DFT results

ZrTiMoCu (space group F-43m, #216), point defect Cr_Ti, 1 in 8 by r2SCAN (remark: doubtful) => total spin moment m_s of the cell 3.341 Bohr magnetons